{"formula": "Ni4ErB", "sg": "P6/mmm, hexagonal", "xc": "r2SCAN", "imaginary part of the interband dielectric function at 3 eV": 11, "imaginary part of the interband dielectric function at 5 eV": 7.8}
{"formula": "PdAg2GeSe4", "sg": "I-4, tetragonal", "xc": "r²SCAN+rVV10", "unscreened plasma frequency [eV]": 2.62, "square root of the mean-square Fermi velocity [×10⁵ m/s]": 2.99, "resistivity–mean free path product (ρλ) [×10⁻¹⁶ Ω m²]": 23.8, "ħω_p,min [eV]": 2.61, "max. plasma freq. [eV]": 2.63, "product of bulk resistivity and mean free path (ρ_0λ) along the optimal axis [×10⁻¹⁶ Ω m²]": 22.9}
{"formula": "V3RbCs2F12", "sg": "P-1, triclinic", "xc": "HSE06", "calculated minimum direct band gap [eV]": 3.34}
{"formula": "RaReF6", "sg": "R-3m", "xc": "r2SCAN", "saturation magnetization [T]": 0.28}
{"formula": "Zn2Rh4HfGe", "sg": "P4/mmm, tetragonal", "xc": "r2SCAN", "stiffness coefficient c11 [GPa]": 307, "stiffness coefficient c12 [GPa]": 137, "stiffness coefficient c13 [GPa]": 181, "stiffness coefficient c33 [GPa]": 252, "stiffness coefficient c44 [GPa]": 93.1, "stiffness coefficient c66 [GPa]": 110}
{"formula": "C14H12Cl2CuN4S2", "sg": "P2_1, monoclinic", "xc": "r²SCAN+rVV10", "H 1s PDOS per atom integrated over occupied states": 0.6, "centroid of the occupied H 1s PDOS (E_VBM = 0) [eV]": -6.55, "S 3p PDOS per atom integrated over occupied states": 3.8, "centroid of the occupied S 3p PDOS (E_VBM = 0) [eV]": -3.77, "Cl 3p PDOS per atom integrated over occupied states": 5.6, "centroid of the occupied Cl 3p PDOS (E_VBM = 0) [eV]": -2.15}
{"formula": "NiCoAs4", "sg": "P2/m, monoclinic", "xc": "r2SCAN", "Ni quadrupolar coupling magnitude [MHz]": 10.4, "highest NQR transition frequency for Ni [MHz]": 5.21}
{"formula": "TiCrNaO4", "sg": "Imma, orthorhombic", "xc": "r²SCAN+U", "electron effective mass along a [mₑ]": 1.2, "electron effective mass m_e* along the c direction [mₑ]": 2.9, "m_e* along b [mₑ]": 3.8}
{"formula": "PtTmGe2", "sg": "Immm, orthorhombic", "xc": "r2SCAN", "N(E_F) with SOC [per eV per atom]": 0.26}
{"formula": "AgNi2Ca6", "sg": "Immm, orthorhombic", "xc": "r2SCAN", "unscreened plasma frequency [eV]": 2.44, "square root of the mean-square Fermi velocity [×10⁵ m/s]": 3.11, "resistivity–mean free path product (ρλ) [×10⁻¹⁶ Ω m²]": 27.4, "ħω_p,min [eV]": 2.42, "max. plasma freq. [eV]": 2.45, "product of bulk resistivity and mean free path (ρ_0λ) along the optimal axis [×10⁻¹⁶ Ω m²]": 26.6}
{"formula": "C12H10CoN8", "sg": "P-1, triclinic", "xc": "r²SCAN+rVV10", "stiffness coefficient c11 [GPa]": 37.6, "stiffness coefficient c12 [GPa]": 15.3, "stiffness coefficient c13 [GPa]": 4.9, "stiffness coefficient c22 [GPa]": 37.7, "stiffness coefficient c23 [GPa]": 9.5, "stiffness coefficient c33 [GPa]": 22.5}
{"formula": "Ba3Sr4Sn4", "sg": "Immm", "xc": "r²SCAN shifted to the HSE06 gap", "static refractive index n(0)": 3.68, "electronic contribution to the dielectric constant": 13.5, "n at 589 nm": 4.47, "long-wavelength Δn": 0.361, "birefringence at a wavelength of 589 nm": 1.326, "direct-transition absorption onset at α = 1 × 10⁴ cm⁻¹ [eV]": 0.55}
{"formula": "PuB6", "sg": "Pm-3m, cubic", "xc": "r2SCAN", "N(E_F) with SOC [per eV per atom]": 0.21}
{"formula": "RhNiFe6", "sg": "Cmmm, orthorhombic", "xc": "r2SCAN", "volume-normalised absorption cross-section of a small spherical particle in water over 400–700 nm [μm²/μm³]": 14, "volume-normalised absorption cross-section of a small spherical particle in water over 700–1350 nm [μm²/μm³]": 5.2}
{"formula": "PbNaKS2", "sg": "C2/m, monoclinic", "xc": "r²SCAN+rVV10", "m_e* along b [mₑ]": 0.31, "electron effective mass in a direction tilted 8 degrees from the c axis [mₑ]": 0.51, "m_e* (8° from a*) [mₑ]": 1.3}
{"formula": "Sc5GeS5", "sg": "C2/m, monoclinic", "xc": "r2SCAN", "volume-normalised absorption cross-section of a small spherical particle in water over 400–700 nm [μm²/μm³]": 12, "volume-normalised absorption cross-section of a small spherical particle in water over 700–1350 nm [μm²/μm³]": 6.4}